Calculated properties

With r2SCAN-D4//ωB97X-D3(BJ), we obtain for HfO(OH) → Hf(OH) + O (gas phase) (remark: not checked against measurements) a BDE(0 K) of 7.75 eV.

Calculations on GeH2I2 → GeH2I + I (gas phase) with r2SCAN-D4//ωB97X-D3(BJ) (remark: not checked against measurements) yield a BDE(0 K) of 2.65 eV.